Simulation summary

monoclinic Bi(NO₃)₃ [P2₁/c] was studied in r2SCAN+rVV10 shifted to the HSE06 gap, where its refractive index at long wavelengths equals 1.81, its electronic permittivity equals 3.27, its refractive index at 589 nm equals 1.85, its birefringence at long wavelengths equals 0.097, its birefringence at 589 nm equals 0.103 and its Abbe number equals 30.